1. SiHOC(CH3)(CHC(CH3)(O)) on Rh(100): rev-vdW-DF2 (remark: some starts fell apart, so it may be short-lived) shortest adsorbate-to-substrate C–Rh bond distance 2.11 Å, shortest adsorbate-to-substrate O–Rh bond distance 2.12 Å, shortest adsorbate-to-substrate Si–Rh bond distance 2.41 Å, longest intra-adsorbate C-C bond length 1.51 Å, longest C–O bond in the adsorbed species 1.41 Å, O–Si bond length in the adsorbate 1.70 Å